Simulation summary

Task: estimate the HSE12s result for CoFe₂Ni₄W [P4/mmm] (SL with (m, n) = (1, 1)).
Answer: density of states N(E) averaged over approximately EF ± 0.4 eV 0.481 states/eV per atom, spin polarisation of the electronic states near the Fermi level 3.00 % and highest spin magnetic moment among all atomic sites 3.593 Bohr magnetons